Calculated properties

Al3Sc (Pm-3m), free-standing 0.71 nm thick (111) film, 3 atomic layers, with 3.5 Cl atoms/nm² adsorbed in an ordered layer on the top face by RPBE on rescaled r²SCAN geometries (remark: not checked against measurements) -> adsorption energy per Cl atom relative to ½ Cl2 (negative = bound, no ZPE) -2.27 eV
isolated neutral B–Pb diatomic system, lowest electronic state found, classical scattering by the repulsive part of the potential, by centre-of-mass energy by scalar-relativistic LDA (remark: not checked against measurements) -> σ_MT(E = 100 eV) 2.85 Å², σ_MT(E = 300 eV) 1.65 Å², σ_MT(E = 1000 eV) 0.797 Å², σ_MT(E = 3000 eV) 0.359 Å²